Calculated properties

crystal	symmetry	case	theory	result
Ag5LaS4	#12	-	GGA-PBEsol	formation energy -0.55 eV atom⁻¹
MnCs2F6	#164	+2% (0001) biaxial strain	PBEsol+SOC	maximum local spin moment 2.698 μ_B; maximum on-site orbital magnetic moment (absolute value) 0.025 μ_B
KLaHf2O6	Amm2	-	WC	calculated Eg 3.52 eV
La3CaSe4	#65	-	HSE06 hybrid DFT	volume per atom 27.6 A^3/atom